DFT-LDA run on ThBi2 (No. 129) (remark: doubtful: it includes the strain energy of another functional's geometry) finished: energy of formation = -0.56 eV/atom
DFT (PBE) run on HfSi2O6 (No. 5) (remark: doubtful: it includes the strain energy of another functional's geometry) finished: energy of formation = -2.86 eV/atom
DFT (PBE) run on MgZn5O6 (No. 8) finished: energy of formation = -1.64 eV/atom
r2SCAN+rVV10 run on GaAlAsSb (No. 160) finished: energy of formation = -0.35 eV/atom
DFT (r2SCAN) run on CdMnTe2 (P4/mmm) (remark: not the ground state; doubtful: it includes the strain energy of another functional's geometry) finished: energy of formation = -0.42 eV/atom
rev-vdW-DF2 run on Sn3MoSe8 (No. 25) finished: energy of formation = -0.20 eV/atom
r2SCAN+D3(BJ) run on SnSi7C8 (No. 156) finished: energy of formation = -0.16 eV/atom
PET-OMAD-S (machine-learned potential) run on HfZr3N4 (P-3m1), P-3m1 order with 12% unlike pairs finished: energy of formation = -1.93 eV/atom
DFT (PBEsol) run on Zr2SnO3 (No. 187) finished: energy of formation = -2.21 eV/atom
PW91 run on ZrHfSe4 (No. 115) finished: energy of formation = -1.08 eV/atom
PET-OMAD-S (machine-learned potential) run on Pt2InAs (No. 31) finished: energy of formation = -0.38 eV/atom
MACE-MPA-0 (machine-learned potential) run on AlW3 (No. 225) finished: energy of formation = 0.12 eV/atom
LAK run on TiNb3Co8 (No. 115) (remark: doubtful: it includes the strain energy of another functional's geometry) finished: energy of formation = -0.01 eV/atom
MACE-MPA-0 (machine-learned potential) run on Mg2Zn3O5 (No. 8) finished: energy of formation = -2.05 eV/atom
revPBE run on AuAg3 (Cmmm) finished: energy of formation = -0.03 eV/atom
PET-MAD-S 1.6 (machine-learned potential) run on PbSiCSn (No. 156) finished: energy of formation = 0.68 eV/atom